Simulation summary

r2SCAN+rVV10 run on CuSeF (C2/m, #12) finished: elastic constant (C46) = 7.9 GPa